Simulation summary

InNi2Zr2 (space group No. 127), after r2SCAN structural relaxation
functional: LAK + Boltzmann transport with a constant mean free path
remark: the same calculation in r2SCAN missed its lab check; so anisotropic that a polycrystal's value can lie far from the mean
ordinary Hall coefficient for B ∥ a and ωcτ ≪ 1 at 295 K (RH < 0 for electrons): 1.58 ×10⁻¹⁰ m³/C
ordinary weak-field Hall coefficient at 295 K with the field along the c axis (negative for electron-like carriers): 8.70 ×10⁻¹⁰ m³/C
directional mean of the ordinary Hall coefficient for ωcτ ≪ 1 at 295 K (RH < 0 for electrons): 3.96 ×10⁻¹⁰ m³/C

adsorbed N atom on Mo(110)
functional: rev-vdW-DF2
minimum adsorbate–surface N–Mo distance: 1.95 Å

shorted MIM capacitor with W(110) electrodes and a tetragonal (P42/nmc) Hf0.5Zr0.5O2(100) dielectric, 8 cation planes thick, ordered alloy, clamped to the polar phase's lattice, pseudocubic indices, fourfold axis in the plane along the polar phase's long axis, bcc W strained to fit the film, abrupt single-domain model
functional: RPBE on r2SCAN+rVV10 geometries
remark: not checked against measurements
abs(Ez) in the film: 0.1 MV/cm

gaseous TaEt, name: ethyltantalum
functional: B2GP-PLYP-D3(BJ)//ωB97X-D3(BJ)
remark: the singlet is spin-contaminated, so the true gap is probably about twice this
ΔE(triplet → singlet) excluding zero-point energy: 0.31 eV

fluorinated monoclinic ZrO2(-111), with 18.0 F per nm², etch step *ZrF5 + HF(g) → *ZrF5-F + H (on 1 O) (HF splitting its H-F bond), 1.33 nm² cell
functional: r2SCAN+rVV10
remark: the surface is metastable, as it has a lower form; charges from the smooth valence density
Bader charge of the reacting O atom at the transition state: -1.36 e
Bader charge of the reacting Zr atom at the transition state: 2.81 e
Bader charge of the reacting F atom at the transition state: -0.67 e
Bader charge of the reacting H atom at the transition state: 0.71 e

single Zn adatom on a pseudomorphic Zn monolayer on Cu(100)
functional: transition-state theory on r2SCAN+rVV10
remark: not checked against measurements; the added element's arrangement is assumed; the prefactor is assumed, and may be tenfold off
kex per path, adatom ↔ surface atom (T = 25 °C): 6e+10 s⁻¹
kex per path, adatom ↔ surface atom (T = 100 °C): 1.4e+11 s⁻¹

one Rh atom on a freestanding ML h-BN membrane with a tetra-vacancy (B site and its three nearest-neighbour sites empty), adatom at its binding site
functional: r2SCAN+rVV10
Bader partial charge of rhodium: -0.20 e
site-projected moment of Rh (Hirshfeld scheme): 0.76 μB
total spin moment M_tot: 1 μB
nearest-neighbour Rh–B distance: 2.04 Å

aluminium nitride (AlN), Zr_Al–V_N center, ground-state structure at each charge state q
functional: hybrid DFT (HSE06)
remark: not checked against measurements
change in defect formation energy at -1.5% volumetric strain under hydrostatic deformation, charge state 0: 121 meV
change in defect formation energy at +1.5% volumetric strain under hydrostatic deformation, charge state 0: -125 meV
change in defect formation energy at -2% biaxial strain in the (001) plane for charge state 0: 307 meV
change in defect formation energy at +2% biaxial strain in the (001) plane for charge state 0: -357 meV
formation energy at -1% strain under [100] uniaxial stress relative to the unstrained crystal, charge state 0, energetically most favourable orientation: 39 meV
formation energy at +1% strain under [100] uniaxial stress relative to the unstrained crystal, charge state 0, energetically most favourable orientation: -101 meV

Ni2Si (space group Pnma), off-center B on Ni's site, the 4c Ni site whose nearest neighbor is Si at 2.29 Å
functional: LAK + defect scattering theory
remark: not checked against measurements; a host atom left its site as it relaxed; another form has nearly the same energy
orientationally averaged specific residual resistivity (dilute limit): 30.2 μΩ cm per at.%

yttrium and fluorine co-doped monoclinic Hf0.5Zr0.5O2 (P21/c) with cation-site and anion-site dopant fractions of 6.25% and 3.12% respectively, fully relaxed Hf15Zr15Y2O62F2 supercell, one special quasi-random structure
functional: DFT (LDA)
remark: not checked against measurements
shortest pseudocubic lattice parameter: 5.097 Å
intermediate pseudocubic lattice parameter: 5.171 Å
pseudocubic long-axis length: 5.249 Å

alpha-aluminum(III) oxide (space group No. 167), F_i defect, in the energetically most favorable arrangement on its migration route
functional: hybrid DFT (HSE06)
remark: not checked against measurements
relaxation volume in charge state -1 with the Fermi level at the valence band maximum: 8.4 Å3
charge-state -1 relaxation volume, Fermi level pinned to the conduction band edge: 0.2 Å3

Sb_In in free-standing monolayer InSe
functional: rev-vdW-DF2
favored charge state with the Fermi energy at the gap centre: 0.00 e

a-SiO2 with an OH site density of 4.1 sites/nm², MoCl5 adsorbed on a full inhibitor layer of (3-aminopropyl)triethoxysilane (bound by APTES + H* → SiC7H18NO2* + C2H6O; 1.4 per nm²), less one molecule per cell,, surface cell area 1.45 nm²
functional: optB88-vdW//r2SCAN+rVV10
remark: not checked against measurements; one patch of a glass that a learned potential made; the slab has a lower form
molecular adsorption energy (negative if bound): -1.52 eV

amorphous phase of In-Ga-Zn-O with 1:3:2 cation stoichiometry, O atom (bonded to 3 Ga and 1 Zn; 3.50 Å from the defect) at interstitial H (charge -1; as H on metal; nearest metals In at 1.8 Å, Ga at 2.7 Å, Ga at 2.7 Å, Zn at 2.8 Å and Zn at 2.9 Å)
functional: HSE06 on r2SCAN geometries
remark: such values missed their lab check; a learned potential made the glass; usually not the lowest form at this charge
oxygen-17 quadrupolar coupling C_Q: -2.57 MHz

NiSi (space group Pnma), free-standing 0.77 nm thick (100) film, 12 atomic layers, both faces Si-terminated and cut 0.87 Å above the next Ni layer, with 5.4 H atoms/nm² adsorbed in an ordered layer on the top face
functional: RPBE on rescaled r2SCAN geometries
DOS(EF) normalised by the number of atoms in the conductor: 0.759 states/(eV atom)

gallium monophosphide (GaP), Mg_Ga defect, chemical potentials referenced to the elemental phases
functional: hybrid DFT (HSE06)
remark: not checked against measurements
formation energy with the Fermi level at midgap: 0.20 eV
preferred defect charge q with the electron chemical potential at mid-gap: -1 e
defect formation energy of the -1 charge state for EF at the valence band edge: 1.33 eV

nitrogen incorporated in place of oxygen in an amorphous oxide of In, Ga and Zn in the atomic ratio 1:2:1, on a host O site, original nearest neighbours Zn (1.87 Å), Zn (1.91 Å) and In (1.99 Å)
functional: DD-PBE0
remark: a learned potential made the glass; not checked against measurements, and a related check on crystals missed; one site in one model; includes a lasting rearrangement of the glass
(+1/-1) level's depth below the conduction band minimum: 1.34 eV
(+1/-1) level relative to the valence band maximum: 2.60 eV

gas-phase dissociation nPr → C2H5 + CH2, parent molecule: propyl radical
functional: B2GP-PLYP-D3(BJ)//ωB97X-D3(BJ)
remark: not checked against measurements
bond dissociation energy at 0 K: 4.12 eV

SiH3/NbSi2(10-12) adlayer system with Si termination, supercell area of 1.53 nm²
functional: optB88-vdW//rev-vdW-DF2
remark: not checked against measurements; at best metastable in rev-vdW-DF2
average formation energy per adsorbate at a coverage of 9.8 nm⁻², relative to gas-phase SiH4 and H2: -0.03 eV

gas-phase reaction Rh(C5Me5)(CO)2 → Rh(CO)2 + C5Me5
functional: CCSD(T)//PBE0-D3(BJ)
remark: not checked against measurements
bond dissociation enthalpy at 298 K: 392.7 kJ mol⁻¹

Y-doped antipolar orthorhombic Pbca ZrO2 with 6.25% Y on the cation sites and 1.56% charge-compensating O vacancies on the O sites, Zr30Y2O63 SQS supercell, one configuration, matched to the polar phase's (001) plane at +2% biaxial strain, own lowest-energy orientation
functional: r2SCAN+rVV10
effective CN of Y: 6.4
mean bond length around Y: 2.273 Å
effective CN of Zr: 6.7
mean bond length around Zr: 2.159 Å
effective CN of O: 3.4
mean bond length around O: 2.162 Å

Mg-doped rutile TiO2 (1 Mg on Ti sites and 1 on interstitial sites per 16 f.u.), lowest-energy configuration found, relaxed at zero stress, space group Cm, ideal rutile axes a ≤ b, single domain, clamped, 0 K
functional: DFT-PBEsol
remark: the same calculation in r2SCAN+rVV10 missed its lab check; the rutile cell can't hold a distortion that may lower it; undoped rutile TiO2 comes out much too soft
minimum principal static relative permittivity: 53.0
intermediate principal static relative permittivity: 78.9
maximum static dielectric eigenvalue ε_max: 89.6

CH3 overlayer on tetragonal MoSi2(112) with Si termination, supercell area of 1.24 nm²
functional: rev-vdW-DF2
remark: the surface itself rearranges; may be far too high, as forms that rebuild the surface were set aside
work function at a coverage of 11.3 per nm²: 3.84 eV
average Bader charge per adsorbate at a coverage of 11.3 nm⁻²: -0.67 e
work function at a coverage of 12.1 per nm²: 3.66 eV
average Bader charge per adsorbate at a coverage of 12.1 nm⁻²: -0.67 e

amorphous InGaZnO4, O atom (bonded to 1 In and 2 Ga; 3.02 Å from the defect) at an O vacancy (charge 0; the missing O was bonded to 2 In and 1 Ga; nearest metals In at 1.9 Å, In at 1.9 Å, Ga at 3.0 Å, In at 3.1 Å and Ga at 3.5 Å)
functional: LAK on r2SCAN geometries
remark: such values missed their lab check; a learned potential made the glass
oxygen-17 quadrupolar coupling C_Q: 5.22 MHz